Calculated properties

With r2SCAN with HSE06 band edges, we obtain for Li on Sr's site in Sr7GeN6 in Pbcn (site 8d at 0.04 0.24 0.52, in equilibrium with the phases into which the crystal would decompose) (remark: further charges may be stable) a formation energy (charge +2, Fermi level at VBM) of 1.96 eV, a formation energy (charge +1, Fermi level at VBM) of 2.45 eV, a formation energy (charge 0, Fermi level at VBM) of 1.96 eV and a formation energy (charge -1, Fermi level at VBM) of 2.44 eV.

With HSE06, we obtain for the Cr_Mg defect in magnesium tantalum nitride Mg2TaN3 in C2/m (crystallographic site 2d, (x, y, z) = (0, 0.5, 0.5)) (remark: further charges may be stable) a (2+/+) CTL above the VBM of 0.03 eV and a (2+/+) CTL below the CBM of 2.10 eV.

With r2SCAN, we obtain for the (01-12) delafossite SmCuO2 surface (O termination above SmCu, from the bulk band edges) (remark: 4f levels left out) a conduction band minimum below the vacuum level of 1.97 eV.

With HSE06, we obtain for the V_S defect in MgGa2Se2S2 in R-3m (remark: further charges may be stable) a (2+/0) CTL above the VBM of 0.95 eV and a (2+/0) CTL below the CBM of 1.43 eV.

Calculations on Cr migration by the interstitial mechanism in Cu2O in Pn-3m (cuprite, charge +1, unpaired electrons: 5) with HSE06 (remark: The search reached its limit of time before it had tried every likely hop, so a lower path is likelier than usual; In HSE06, in the smaller cell, the end of a hop relaxed to below the form that HSE06's barrier counts from, so that barrier may be too low by about 0.2 eV) yield a migration energy (Em) for three-dimensional transport of 0.59 eV.

With r2SCAN with HSE06 band edges, we obtain for Cl on O's site in Sr4Cu2O7 in P21/c (site 4e at 0.31 0.73 0.19) (remark: further charges may be stable) an emission bandwidth at room temperature for hole capture by a center of charge 0 of 0.34 eV.

Calculations on the H_i defect in SbO2F in Cc (at the chemical potentials of the host's decomposition phases) with r2SCAN with HSE06 band edges (remark: further charges may be stable) yield a formation energy (charge +1, Fermi level at VBM) of -1.88 eV.

With r2SCAN+rVV10, we obtain for a random alloy of GaSb0.756As0.244 in F-43m a formation energy of -0.25 eV atom⁻¹.

Calculations on a (01-12)-oriented surface of Cr2(SO4)3 (chromic sulfate) in R-3 (O termination above O and O) with r2SCAN+U yield a Δz of surface O (positive away from the slab center) of 0.06 angstrom.

Calculations on a (001)-oriented surface of copper ruthenium oxide Cu2RuO5 in C2/m (O termination above Ru) with r2SCAN yield a magnetization integrated within the sphere around each topmost Ru atom of 0.47 μ_B and a magnetization integrated within the sphere around each topmost Cu atom of 0.34 μ_B.

Calculations on Nb(HPO3)2 in P-1 with r2SCAN+rVV10 yield a calculated smallest direct band-gap energy Eg,dir of 0.66 eV.

Calculations on a (0001)-oriented surface of MgGa2 intermetallic in P63/mmc (half a plane of Mg termination above Ga) with r2SCAN yield a Δz of surface Mg (positive away from the slab center) of -0.22 angstrom.

Calculations on Y on Th's site in ThNI in P4/nmm (in the growth that favours it most) with r2SCAN+rVV10 with HSE06 band edges (remark: further charges may be stable) yield an E_form (EF at midgap) of 0.15 eV.

With r2SCAN+rVV10, we obtain for the indium gallium selenide InGaSe3 in Cmc21 an E_exfol of 16.4 meV Å⁻², an energy of exfoliation of 41 meV/atom, an ionization potential of the 2D sheet of 6.44 eV and an electron affinity (EA) of a single layer of 4.64 eV.

With r2SCAN, we obtain for the Si_Sc-Si_Sc associate in cubic scandia (remark: some electrons of Si_Sc–Si_Sc(-4) may be the host's own) a metastable (3-/4-) CTL above the VBM of 4.14 eV.

With HSE06, we obtain for the (001) HoBi2O4Cl surface in P4/mmm (half a plane of Cl termination above Bi, from the bulk band edges) (remark: 4f levels left out) a conduction band minimum below the vacuum level of 4.92 eV.